{"compound": "Hf3Ni3Sb4", "space_group": "I-43d", "system": "compare: mixture", "method": "PBEsol against the same mixture", "energy in PBEsol above the mixture of its competing phases [meV per atom]": -11}
{"compound": "orthorhombic Rb9Ni8O17", "space_group": "Imm2, #44", "system": "compare: mixture", "method": "PBEsol against the same mixture", "energy in PBEsol above the mixture of its competing phases [meV per atom]": 49}
{"compound": "tetragonal RbLi4F5", "space_group": "I41/amd, #141", "system": "compare: mixture", "method": "PBEsol against the same mixture", "energy in PBEsol above the mixture of its competing phases [meV per atom]": 42}
{"compound": "trigonal Na2SO3", "space_group": "P-3, #147", "system": "compare: mixture", "method": "PBEsol against the same mixture", "energy in PBEsol above the mixture of its competing phases [meV per atom]": 53}
{"compound": "orthorhombic Ta7Ni7B2P5", "space_group": "Amm2, #38", "system": "compare: mixture", "method": "PBEsol against the same mixture", "energy in PBEsol above the mixture of its competing phases [meV per atom]": 23}
{"compound": "monoclinic NaCaSbO4", "space_group": "P2/m, #10", "system": "compare: mixture", "method": "PBEsol against the same mixture", "energy in PBEsol above the mixture of its competing phases [meV per atom]": 2}
{"compound": "rhombohedral HgHfO3", "space_group": "R-3c, #167", "system": "compare: mixture", "method": "PBEsol against the same mixture", "energy in PBEsol above the mixture of its competing phases [meV per atom]": 85}
{"compound": "L21 Fe2TiGa", "system": "compare: mixture", "method": "PBEsol against the same mixture", "energy in PBEsol above the mixture of its competing phases [meV per atom]": -78}
{"compound": "cubic Ti7Ni16Si6", "space_group": "Fm-3m, #225", "system": "compare: mixture", "method": "PBEsol against the same mixture", "energy in PBEsol above the mixture of its competing phases [meV per atom]": 41}
{"compound": "rhombohedral Mg3TeSe2", "space_group": "R3m, #160", "system": "compare: mixture", "method": "PBEsol against the same mixture", "energy in PBEsol above the mixture of its competing phases [meV per atom]": 51}
{"compound": "rhombohedral CaSi(OH)6", "space_group": "R3, #146", "system": "compare: mixture", "method": "PBEsol against the same mixture", "energy in PBEsol above the mixture of its competing phases [meV per atom]": 72}
{"compound": "rhombohedral KAsF6", "space_group": "R-3, #148", "system": "compare: mixture", "method": "PBEsol against the same mixture", "energy in PBEsol above the mixture of its competing phases [meV per atom]": -224}